formula & space group & case & method & remark & core-level O 1s binding-energy shift (relative to the mean over O's sites in the perfect crystal) [eV] & initial-state part of the O 1s shift (relative to the mean over O's sites in the perfect crystal) [eV] & final-state (screening) part of the O 1s shift (relative to the mean over O's sites in the perfect crystal) [eV] \\
\hline
indium gallium zinc oxide & #10 & complex of an interstitial F atom and an interstitial F atom, Ga and Zn ordered in rows, charge -2, on the O site with 2 Ga at 1.90 Å and 2 Zn at 1.99 to 2.34 Å, atom: O with 1 Ga at 1.81 Å and 2 Zn at 1.97 to 2.00 Å, part of the defect & r2SCAN ΔSCF & such values missed their lab check & -1.96 & -2.10 & 0.14 \\